DFT results

## CH2C(CH)O* + O* → CHC(CH)O* + OH* step on the (10-15) surface of Ru
RPBE//rev-vdW-DF2 results
remark: not checked against measurements
reaction energy E_rxn, non-interacting separate adsorbates: 0.52 eV

## near-interface Si dangling bond with two C and one N back-bonds at nitrided SiO2 on 4H-SiC(11-20), 0.6 Å into the 4H-SiC from interface 2, total charge -1, reaction: Si-H + H in a bond of the channel → bare Si + H2
HSE06 + transition-state theory with a kT/h prefactor results
remark: one path at one site in one model; the bonds that change differ from those named; this method missed its lab check
log10(k_forward [s⁻¹]), ZPE included, at 125 °C: -6.0
log10(k_forward [s⁻¹]), ZPE included, at 400 °C: 2.0
zero-point-corrected log10 of the reverse reaction rate in s⁻¹ at 125 °C: 6.6
zero-point-corrected log10 of the reverse reaction rate in s⁻¹ at 400 °C: 9.4

## Sc-covered Al3Sc(111) surface with Al/Sc termination (atomic Sc adlayer), simulation cell of 1.16 nm² in the surface plane
RPBE//rev-vdW-DF2 results
remark: not checked against measurements; lies above a mixture of thinner and denser layers in rev-vdW-DF2
mean energy of formation per adsorbate from Sc(s) at 6.9 per nm²: 0.09 eV

## glassy phosphosilicate network of composition Si32P4O74 with 0.125 P atoms per Si, one Kr atom, at the limiting aperture of a single model cell, centered 2.84 Å from the closest atom of the undeformed glass, with a nearest contact of 3.00 Å from diffusant Kr to network O
transition-state theory on r2SCAN+rVV10 results
remark: not checked against measurements; the glass is a bond-switching model; bonds of the glass change; the gas only turns or shifts at the saddle; counted from a lower form of the glass; uncertain by an order of magnitude or more; a real film may be far more permeable
decimal logarithm of the permeability P (mol m⁻¹ s⁻¹ Pa⁻¹) of that simulation cell in the dilute-gas limit at 25 °C: -38.9
decimal logarithm of the permeability P (mol m⁻¹ s⁻¹ Pa⁻¹) of that simulation cell in the dilute-gas limit at 200 °C: -29.8
decimal logarithm of the permeability P (mol m⁻¹ s⁻¹ Pa⁻¹) of that simulation cell in the dilute-gas limit at 400 °C: -25.1
decimal logarithm of the permeability P (mol m⁻¹ s⁻¹ Pa⁻¹) of that simulation cell in the dilute-gas limit at 900 °C: -20.4

## reactant complex of the gas-phase insertion NbH3Cp2 + SiH2 → NbH2(SiH3)Cp2, multiplicity = 1
ωB97X-D3(BJ) results
relative entropy at 298 K and 1 bar (vs. separated reactants): -156.0 J/(mol K)
q_Hirshfeld (first reactant fragment): 0.36 e

## gaseous IrMeCl2, name: dichloro(methyl)iridium
binary-encounter-Bethe (BEB) theory on Hartree-Fock orbitals with an ωB97M-V threshold results
remark: not checked against measurements; Hartree-Fock's electronic state may differ from DFT's
electron-impact total ionization cross section (TICS) at 70 eV: 13.8 Å²
electron-impact total ionization cross section (TICS) at 100 eV: 13.5 Å²
electron-impact total ionization cross section (TICS) at 200 eV: 10.8 Å²
electron-impact total ionization cross section (TICS) at 500 eV: 6.35 Å²
electron-impact total ionization cross section (TICS) at 1000 eV: 3.85 Å²

## polar orthorhombic (Pca21) ZrO2 with Ge on 6.25% of the cation sites, (111) film at +1% biaxial strain, one quasi-random Zr30Ge2O64 cell, uniform polarization reversal with oxygen crossing the cation planes, through Pbcm
LDA results
remark: the same calculation in r2SCAN+rVV10 missed its lab check; real films switch at far lower fields
intrinsic coercive field for forward switching, from the steepest slope of the energy path: 16.7 MV/cm
intrinsic coercive field from max. dE/dP along the path, backward switching: 18.9 MV/cm

## α-quartz SiO2(10-10) with 7.6 vicinal silanols per nm², etch step (*O)3Si(OH) + HF(g) + HF(g) → (*O)3SiF + HF(g) + H2O(g) (HF replacing OH, with a second HF as the proton's relay), 1.31 nm² cell
transition-state theory on HSE06-D3(BJ)//r2SCAN+rVV10 results
remark: r2SCAN+rVV10 missed its lab check on barriers; the products lie above the transition state
log10 of the rate constant in s⁻¹ for reaction from the adsorbed state at 25 °C: -7.4
log10 of the rate constant in s⁻¹ for reaction from the adsorbed state at 250 °C: 0.9
log10 of the rate constant in s⁻¹ for reaction from the adsorbed state at 600 °C: 5.3

## amorphous indium gallium zinc oxide with an atomic ratio of In:Ga:Zn = 2:1:1, O atom (of a hydroxyl; neighbours Zn at 2.11 Å (which has 4 O), In at 2.22 Å (4 O), In at 2.26 Å (7 O); H at 0.967 Å; 0.97 Å from the defect) at interstitial H (charge -1; as a hydroxyl; nearest metals Ga at 2.4 Å, In at 2.5 Å, In at 2.6 Å, Zn at 2.7 Å and In at 3.0 Å)
r2SCAN results
remark: not checked against measurements; a learned potential made the glass; it may ionize in a larger cell; metals trap two of the electrons, and in HSE06 such forms are almost never as stable as charge +1; without the cell's charged background, about 0.2 eV higher per unit of positive charge; with the core hole its sign may differ
initial-state ΔBE(O 1s) vs. the O mean in the defect-free film: 0.14 eV
O 1s BE shift (initial state only, same atom, defective minus pristine): 0.49 eV

## pristine Si0.5Ge0.5(100) with buckled dimers in a p(2×2) arrangement, surface Ge atom (bonded to Si and 3 Ge; 1.5 Å below the surface's top heavy atom; one of 3 alike)
PBEsol ΔSCF on r2SCAN+rVV10 geometries results
remark: one random arrangement of the alloy; a 3p hole stands in for the 3d one
vacuum-referenced Ge 3d5/2 core-level binding energy calibrated against one experimental peak: 33.83 eV
ΔEB(Ge 3d5/2) relative to the substrate line: -0.10 eV

## amorphous InGaZnO4, one H2O molecule, at one cell's lowest site, centred 2.05 Å from the nearest atom of the undisturbed glass, closest contact H to O 1.31 Å
PBE0-D3(BJ) on r2SCAN+rVV10 geometries results
remark: not checked against measurements; a learned potential made the glass; bonds of the glass change; for the intact gas, which may also react with the glass
solution energy (relative to the free gas, negative if bound): -0.26 eV

## boron at the Σ9 (114)[1-10] symmetric tilt grain boundary in fcc rhodium, 1 solute atom per 1.23 nm²
r2SCAN results
remark: only its sign was checked against measurements; the fracture surfaces are metastable; the host has moments that may be an artifact
effect of solute on work of separation, per solute atom, Rice-Wang (positive = cohesion-enhancing, negative = embrittling), ground-state solute site on either fracture surface: -0.63 eV
ΔW_sep (solute at its lowest-energy fracture-surface site): -0.08 J m-2